Formula  Space group  Method  Formation energy [eV/atom]
hexagonal Ta2Co3Si  P6_3/mmc  r²SCAN  -0.40
orthorhombic Ta3SiC  Cmcm  r²SCAN  -0.68
tetragonal CuIn5Te8  P-42m  r²SCAN+rVV10  -0.40
tetragonal Ca4ZnO5  I4/m  r²SCAN  -2.84
tetragonal Pd2Pt2Cu5Au11  P4/mmm  r²SCAN  -0.09
Bi12ZnO20  I23  r²SCAN+rVV10  -1.29
tetragonal AlTiAsO6  P4_2nm  HSE  -2.40
orthorhombic YMo4Ge2  Pnnm  GGA-PBEsol  -0.26
orthorhombic Ti6AlC4  Cmcm  r²SCAN  -0.84
tetragonal AlTi35N40  P4mm  r²SCAN  -1.79
trigonal CsLaTh2O6  P-3m1  HSE  -3.40
cubic K3ScF6  Ia-3  r²SCAN+rVV10  -3.55